Calculated properties

When CrPt2Al (space group P4/mmm) is calculated with MS2 (remark: doubtful: it includes the strain energy of another functional's geometry), the formation energy from the elements is -0.66 eV per atom.
We ran DFT (PBEsol) on Mn3Pb (space group P4mm) and found that its formation energy from the elements is 0.45 eV per atom.
We ran vdW-DF2 on VAu6Ni (space group P4/mmm) and found that its formation energy from the elements is 0.09 eV per atom.
We ran DFT (PBEsol) on Nb5CN4 (space group R-3m) and found that its formation energy from the elements is -1.10 eV per atom.
When K2CuCoH6 (space group P-3m1) is calculated with r2SCAN meta-GGA, the formation energy from the elements is -0.25 eV per atom.
When Al8Te3Se (space group Amm2) is calculated with HSE06 hybrid DFT (remark: doubtful: it includes the strain energy of another functional's geometry), the formation energy from the elements is -0.02 eV per atom.
When CaCdGe2As4 (space group P1) is calculated with r2SCAN meta-GGA, the formation energy from the elements is -0.34 eV per atom.
When Mn3Co5Pd2 (space group P3m1) is calculated with DFT (PBEsol), the formation energy from the elements is 0.12 eV per atom.
When WMoTe4 (space group Cmm2) is calculated with rev-vdW-DF2, the formation energy from the elements is -0.14 eV per atom.
When Hf2MnSe3S3 (space group Cm) is calculated with DFT (PBEsol) (remark: doubtful: it includes the strain energy of another functional's geometry), the formation energy from the elements is -1.10 eV per atom.
We ran DFT (PBEsol) on Sc4Sb2BiP (space group P-3m1) and found that its formation energy from the elements is -1.04 eV per atom.
We ran HSE06 hybrid DFT on SrLaVO4 (space group I4mm) (remark: doubtful: it includes the strain energy of another functional's geometry) and found that its formation energy from the elements is -3.12 eV per atom.
We ran r2SCAN meta-GGA on TiPtNi2Si4 (space group Pm) and found that its formation energy from the elements is -0.47 eV per atom.
When Ti2PtSe6 (space group C2/m) is calculated with vdW-DF-C09, the formation energy from the elements is -0.86 eV per atom.
We ran HSE06 hybrid DFT on La4Ni3PdO10 (space group P-1) and found that its formation energy from the elements is -2.47 eV per atom.
When Co2V2O7 (space group C2/c) is calculated with r2SCAN meta-GGA, the formation energy from the elements is -2.08 eV per atom.
When VMo2PtSe8 (space group P2/m) is calculated with DFT-LDA (remark: doubtful: it includes the strain energy of another functional's geometry), the formation energy from the elements is -0.41 eV per atom.
We ran rVV10 on VPtSe2Te2 (space group P-3m1) and found that its formation energy from the elements is -0.30 eV per atom.
We ran HSE06+D3(BJ) on C13H6F4O4Te (space group P212121) and found that its formation energy from the elements is -0.43 eV per atom.
We ran HSE06 hybrid DFT on Sn2S3Te (space group P3m1) (remark: doubtful: it includes the strain energy of another functional's geometry) and found that its formation energy from the elements is -0.26 eV per atom.
We ran r2SCAN+D3(BJ) on carbon dioxide (CO2) (space group P42/mnm) (starting from the P42/mnm structure) and found that its formation energy from the elements is -1.40 eV per atom.
We ran DFT-LDA on HfGe2SSe5 (space group Cm) (remark: doubtful: it includes the strain energy of another functional's geometry) and found that its formation energy from the elements is -0.49 eV per atom.
When Bi2RuTiO6 (space group C2/m) is calculated with MACE-MPA-0 (machine-learned potential), the formation energy from the elements is -1.57 eV per atom.
We ran r2SCAN meta-GGA on FeCoZn (space group P63/mmc) and found that its formation energy from the elements is 0.09 eV per atom.